Simulation summary

| formula | symmetry | case | functional | result |
|---|---|---|---|---|
| 2H-copper aluminum dioxide | P6₃/mmc | (112̄0) slab, 7.2-Å-thick slab | PBE | average distance from each atom to its closest neighbor 1.849 angstrom; film thickness (nucleus to nucleus) 5.883 angstrom; separation of the closest pair of atoms 1.781 angstrom |
| Fe₂AsI | P4mm | freestanding sheet, 4-layer | PBE+D3(BJ) | average distance from each atom to its closest neighbor 2.487 angstrom |
| HgGaAlO4 | R3m | (11-20) surface, 6.3 Å film | PBEsol | average distance from each atom to its closest neighbor 1.880 angstrom; film thickness (nucleus to nucleus) 6.522 angstrom; separation of the closest pair of atoms 1.819 angstrom |
| InGaO₃ | R3̄ | (0001) slab, 9.5-Å-thick slab | PBE | average distance from each atom to its closest neighbor 2.010 angstrom; film thickness (nucleus to nucleus) 7.350 angstrom; separation of the closest pair of atoms 1.931 angstrom |
| AuGaO3 | Cc | (010) surface, 12.5 Å film | PBEsol | average distance from each atom to its closest neighbor 1.913 angstrom; film thickness (nucleus to nucleus) 11.19 angstrom; separation of the closest pair of atoms 1.795 angstrom |
| Pt3S2Se4 | C2/m | (010) surface, 5.6 Å film | PBEsol | average distance from each atom to its closest neighbor 2.385 angstrom; film thickness (nucleus to nucleus) 3.458 angstrom; separation of the closest pair of atoms 2.284 angstrom |
| Hf₂ZrC₃ | P3̄m1 | (101̄0) slab, 11.4-Å-thick slab | PBE | average distance from each atom to its closest neighbor 2.223 angstrom; film thickness (nucleus to nucleus) 10.07 angstrom; separation of the closest pair of atoms 2.130 angstrom |
| In2WO6 | P42/mnm | (001) surface, 14.5 Å film | PBE | average distance from each atom to its closest neighbor 1.980 angstrom; film thickness (nucleus to nucleus) 12.53 angstrom; separation of the closest pair of atoms 1.901 angstrom |
| ordered In₀.₅Ga₀.₅As₀.₅Sb₀.₅ | Pmm2 | (100) slab, 10.9-Å-thick slab | PBE | average distance from each atom to its closest neighbor 2.616 angstrom; film thickness (nucleus to nucleus) 9.550 angstrom; separation of the closest pair of atoms 2.476 angstrom |
| ordered Mg₁.₅Zn₀.₅In | P6̄2m | (010) slab, 14.9-Å-thick slab | PBE | average distance from each atom to its closest neighbor 2.994 angstrom; film thickness (nucleus to nucleus) 13.14 angstrom; separation of the closest pair of atoms 2.909 angstrom |
| TaNbP2 | Imm2 | (010) surface, 5.0 Å film | PBEsol | average distance from each atom to its closest neighbor 2.439 angstrom; film thickness (nucleus to nucleus) 3.351 angstrom; separation of the closest pair of atoms 2.369 angstrom |
| cubic aluminium nitride | F4̄3m | (110) slab, 6.2-Å-thick slab | PBE | average distance from each atom to its closest neighbor 1.832 angstrom; film thickness (nucleus to nucleus) 4.644 angstrom; separation of the closest pair of atoms 1.795 angstrom |